First-principles data

crystal & symmetry & system & theory & remark & E$_{vac}$ − E$_{VBM}$ [eV] & observed \\
\hline
CsO$_{3}$Cl & R3m & (11-20) surface, slab thickness = 9.5 Å & r2SCAN & - & 6.65 & - \\
BeHg$_{5}$Te$_{6}$ (beryllium mercury telluride) & Cm & (010) surface, slab thickness = 13.5 Å & SCAN & - & 5.03 & - \\
elpasolite Rb$_{2}$NaCrF$_{6}$ & - & (110) surface, slab thickness = 11.9 Å & HISS & - & 8.03 & - \\
beta-Co$_{2}$P$_{2}$O$_{7}$ & - & (110) surface, slab thickness = 5.0 Å & HSE12 & - & 8.26 & - \\
Pb$_{4}$SnSe$_{5}$ (lead tin selenide) & C2/m & (100) surface, slab thickness = 18.6 Å & PBEsol & - & 4.34 & - \\
BiGaO$_{3}$ (bismuth gallium oxide) & Pmc2$_{1}$ & (010) surface, slab thickness = 5.9 Å & HSE06 & - & 5.84 & - \\
perovskite SrHfS$_{3}$ & Pnma & (100) surface, slab thickness = 10.6 Å & r2SCAN+D3(BJ)+SOC & - & 6.29 & - \\
InSbTe$_{2}$ & R-3m & (10-10) surface, slab thickness = 6.4 Å & SCAN+rVV10 & - & 4.81 & - \\
ordered MgGe$_{0.5}$Si$_{0.5}$O$_{3}$ & P2$_{1}$/c & (010) surface, slab thickness = 7.6 Å & MS0 & - & 6.52 & - \\
AgCd$_{2}$AlS$_{4}$ (silver cadmium aluminum sulfide) & I-42m & (100) surface, slab thickness = 14.3 Å & LDA & - & 6.27 & - \\
AgP$_{2}$VS$_{6}$ & - & Zn$_{\mathrm{P}}$ defect in a sheet, on 1 of 4 sublattice sites & PBEsol & not the ground state; doubtful & 5.69 & - \\
TlCu$_{3}$S$_{2}$ (thallium copper sulfide) & C2/m & (100) surface, slab thickness = 13.3 Å & HSE06 & - & 4.46 & - \\
YAlO$_{3}$ (yttrium aluminum oxide) & Pmc2$_{1}$ & (010) surface, slab thickness = 11.3 Å & HSE06 & - & 7.01 & - \\
BaCuCoF$_{6}$ (barium copper cobalt fluoride) & C2 & (100) surface, slab thickness = 5.6 Å & PBEsol & - & 5.49 & - \\
Sr$_{3}$SSe$_{2}$ & P-3m1 & (11-20) surface, slab thickness = 6.5 Å & PBEsol & - & 3.78 & - \\
CdTe (cadmium telluride) & Pbca & (100) surface, slab thickness = 7.8 Å & HSE06 & - & 5.90 & CdTe (F-43m): ionisation energy = 5.78 eV \\
Tl2HSBr & P21/m & (100) surface, 18.0 Å film & r2SCAN & - & 5.07 & - \\
AgZnPS$_{4}$ & I-4 & (100) surface, slab thickness = 8.5 Å & HSE06 & - & 6.78 & - \\
ordered Sr$_{0.8}$Ca$_{0.2}$O & I4/m & (001) surface, slab thickness = 7.6 Å & r2SCAN & - & 3.80 & - \\
LaInOSe$_{2}$ & P4/nmm & (101) surface, slab thickness = 7.8 Å & HSE06 & - & 4.72 & - \\
Zn$_{2}$Ge$_{3}$O$_{8}$ & C2/m & (100) surface, slab thickness = 9.6 Å & HISS & - & 8.09 & - \\
GaAlNP & Pmc2$_{1}$ & (110) surface, slab thickness = 15.2 Å & r2SCAN & - & 5.36 & - \\
ordered LiBa$_{0.5}$Sr$_{0.5}$Sb & P-3m1 & (11-20) surface, slab thickness = 9.7 Å & TASK & - & 3.23 & - \\
ordered AlAs$_{0.5}$Sb$_{0.5}$ & P3m1 & (11-20) surface, slab thickness = 8.3 Å & PBEsol & - & 5.15 & - \\